r²SCAN+rVV10 run on clean TiN (100) facet, MoCl5 adsorbed on a full inhibitor layer of acetone (bound by acetone → C3H5O* + ½ H2; 3.4 per nm²), in-plane cell area 1.78 nm² finished: closest approach of the molecule's Mo to any inhibitor C atom = 2.37 angstrom, closest Cl···Ti contact, Cl of the molecule to Ti of the surface = 2.44 angstrom, z-position of the precursor Mo relative to the top heavy atom of the undisturbed layer = 0.6 angstrom, net charge of the adsorbed molecule by Bader charge analysis = -1.34 e
r²SCAN+rVV10 run on amorphous Al2O3 with 7.2 OH per nm², MoOF4 adsorbed on a full inhibitor layer of acetylacetone (enol) (bound by Hacac + OH* → C5H7O2* + H2O; 3.6 per nm²), 1.11 nm² cell (remark: one patch of a glass that a learned potential made; the slab has a lower form) finished: closest approach of the molecule's Mo to any inhibitor C atom = 2.88 angstrom, z-position of the precursor Mo relative to the top heavy atom of the undisturbed layer = 0.7 angstrom, net charge of the adsorbed molecule by Bader charge analysis = -0.16 e